{"compound": "interstitial Cl atom in a stack of amorphous SiO2 between two Ru(0001) electrodes, with 1.1 excess O atoms per nm²", "system": "separation of 1.9 Å from the electrode's top atomic plane facing interface 1, areal concentration 10.5×10¹³ cm⁻²", "method": "LAK", "remark": "one site in one model", "electron transfer to the electrode from the defect (QTAIM/Bader), number of electrons": -0.53, "Q_Bader(Cl) [e]": -0.52}
{"compound": "4H-silicon carbide", "system": "Rh at an interstitial site, total spin moment of 1 μB in the 0 charge state and 0 μB in the -1 charge state", "method": "DD-r2SCAN", "remark": "such values missed their lab check", "E_rel (q = 0, from the q = -1 geometry) [eV]": 0.77, "dimensionless Huang–Rhys coupling constant S for the defect relaxing in charge state 0 from its charge -1 geometry": 27, "energy of the effective phonon mode at charge 0, 1D configuration coordinate for the 0/-1 transition [meV]": 26, "E_rel (q = -1, from the q = 0 geometry) [eV]": 0.63, "dimensionless Huang–Rhys coupling constant S for the defect relaxing in charge state -1 from its charge 0 geometry": 18, "energy of the effective phonon mode at charge -1, 1D configuration coordinate for the 0/-1 transition [meV]": 31}
{"compound": "clean β-Ga2O3(010) surface", "system": "surface Ga atom (bonded to 3 O, and to N of the adsorbate; 0.1 Å below the adsorbate-free surface's top heavy atom) beside the adsorbed product of the step SiMe3(NMe2) → SiMe3* + NMe2*, coverage 0.73 × 10¹⁴ cm⁻²", "method": "PBEsol ΔSCF on r2SCAN+rVV10 geometries", "remark": "its lab check passed, but had no case like this; the surface is metastable, as it has a lower form; the product may have lower forms", "Ga 2p3/2 core-level shift with respect to the substrate line [eV]": -0.20}
{"compound": "a-InGaZnO4", "system": "O atom (neighbours Ga at 1.85 Å (which has 4 O), Zn at 1.97 Å (5 O), In at 2.12 Å (5 O)), defect-free quenched configuration #3", "method": "DFT (r2SCAN)", "remark": "not checked against measurements; a learned potential made the glass", "initial-state ΔBE(O 1s) vs. the O mean in the defect-free film [eV]": 0.03}
{"compound": "zb-GaN:B with B on 20.8% of cation sites", "system": "fully relaxed, single Ga38B10N48 SQS", "method": "DFT-PBEsol", "remark": "not checked against measurements", "relative energy (wurtzite phase = 0) [meV per formula unit]": 26.1}
{"compound": "amorphous SiO2 surface bearing 4.1 OH groups per nm²", "system": "reaction C2H5O* + H2 → EtOH + H* at a full inhibitor layer of ethanol (bound by EtOH + OH* → C2H5O* + H2O; 3.4 per nm²), 1.45 nm² supercell", "method": "optB88-vdW//r2SCAN+rVV10", "remark": "r2SCAN+rVV10 missed its lab check on layers' densities and losses; one patch of a glass that a learned potential made; the saddle covers only part of the step; the slab has a lower form", "barrier height measured from the adsorbed state [eV]": 2.31, "transition-state energy referenced to the reactants at infinite separation [eV]": 2.14}
{"compound": "hydrogenated amorphous silicon carbon nitride (SiCN:H) with 39 at.% H (model composition Si36N22C28H54)", "system": "reaction Si-H + CH3OH → Si-OCH3 + H2 of one molecule with one Si-H bond, at one 1.5 Å Si–H bond selected for a low transition-state energy, attacked Si coordinated by 2 H, 1 N and 1 C, leaving H by 1 Si", "method": "PBE0-D3(BJ) on r2SCAN+rVV10 geometries", "remark": "barely checked against measurements; the glass is a bond-switching model; probably about 0.2 eV too low, to judge by coupled cluster on molecules", "reaction barrier measured from the free molecule and the empty glass [eV]": 0.97, "E_TS − E(lowest state of the molecule beside the bond) [eV]": 1.54}
{"compound": "dication [Ga(C2H3N3)(OH)(H2O)4]²⁺ in water", "system": "octahedral, singlet, ligand bound by 1 ring N, protonated at ring N; ligand, in any protonation state: 1,2,3-triazole", "method": "ωB97M-V/SMD//B3LYP-D4 with no outer waters", "ε_HOMO [eV]": -10.598, "E(LUMO) (may correspond to a diffuse state) [eV]": 0.286, "solvation energy from a continuum solvent model [kJ mol⁻¹]": -879.5, "dipole moment (origin at the center of mass) [D]": 7.99}
{"compound": "gas-phase reaction [TaH5]2 → 2 TaH5", "method": "a collision-limit estimate on ωB97M-V//PBE0-D3(BJ)", "remark": "not checked against measurements", "upper bound on log10(k∞/s⁻¹) at 200 °C": -12.9, "upper bound on log10(k∞/s⁻¹) at 300 °C": -7.5, "upper bound on log10(k∞/s⁻¹) at 400 °C": -3.6}
{"compound": "HfO2:Sr (Pca2₁, 3.12% cation-site substitution, 1.56% of O sites vacant for charge balance)", "system": "(001) film with ε_xx = ε_yy = -1% in the film plane, one Hf31SrO63 SQS supercell, homogeneous reversal via space group Pbcm, O atoms traversing the cation planes", "method": "DFT-PBEsol", "remark": "not checked against measurements", "polarisation switching barrier [meV per formula unit]": 155.7, "energy of the switched state relative to the initial state, with the dopant sites unchanged [meV per formula unit]": -0.2, "spontaneous polarization P_s (half the switched charge along c) [μC/cm2]": 65.1}
{"compound": "Cl at the Mo(110)/TaN(0001) coincidence interface with Ta-terminated WC-type TaN", "system": "optimal segregation site, A = 1.05 nm² per solute, coincidence lattice of 15:14 surface meshes, azimuthal rotation 0.4°, TaN strained by 1.4% and -0.7%", "method": "DFT (r2SCAN)", "remark": "an idealized interface, with no sites tried inside the TaN", "minimum Cl-Ta distance from the solute [Å]": 2.50, "minimum Cl-Mo distance from the solute [Å]": 2.54, "minimum Cl-N distance from the solute [Å]": 3.32, "Bader charge of the Cl solute [e]": -0.89, "Voronoi cell volume of the Cl solute [Å^3]": 16.5}
{"compound": "gaseous CHCl", "system": "name: chloromethylene", "method": "B2GP-PLYP-D3(BJ)//ωB97X-D3(BJ)", "remark": "not checked against measurements; a ground state's spin is unsure", "vertical electron affinity EA_v [eV]": 0.94}
{"compound": "*CNH2 → *NH2 + *C on C49-TiSi2(021) (Si-terminated, cell axes a < c < b)", "method": "RPBE//rev-vdW-DF2", "energy barrier for the surface reaction from the adsorbed initial state [eV]": 0.47}
{"compound": "single Na atom on freestanding 1H-MoTe2 monolayer with an Te divacancy formed by removing the top and bottom Te atoms of one column", "system": "adsorption configuration, supercell of 61 atoms excluding the adatom", "method": "r2SCAN+rVV10", "E_HOMO vs. vacuum level on the side with the atom [eV]": -4.32, "E_LUMO − E_vac (atom side) [eV]": -3.71}
{"compound": "substitutional Mn at a lattice site 2.2 Å below the stepped Ir(211) surface", "method": "r2SCAN+rVV10 on rescaled rev-vdW-DF2 geometries", "remark": "the same calculation in rev-vdW-DF2 missed its lab check on pure metals; its moment differs between functionals, so its structure may too", "energy of substituting a free manganese atom for iridium, with the removed atom going to solid iridium [eV]": -4.69, "energy change on moving the impurity to this site from an equivalent site 4.6 Å below the surface [eV]": -0.41}
{"compound": "amorphous In-Ga-Zn oxide (In:Ga:Zn = 2:1:3)", "system": "Zn atom (bonded to 4 O at 1.92 to 2.13 Å) (the higher in coupling of 2 such), defect-free, quenched sample 2", "method": "r2SCAN with semicore states", "remark": "such values missed their lab check; a learned potential made the glass", "electric quadrupole interaction constant C_Q(⁶⁷Zn) [MHz]": 22.2}